[MN12-SX] cadmium orthosilicate (#55): calculated bandgap = 2.80 eV
[GW (G0W0@PBEsol)] C4HN5 (P21/c), +1.5% uniaxial strain along [100]: calculated bandgap = 6.64 eV
[HSE06+D3(BJ)] Cu2Se3 (R-3m), on the lattice of Cu2Te3: calculated bandgap = 0.00 eV
[HSE06] Cs2CuSe3SnTe (#8): calculated bandgap = 0.92 eV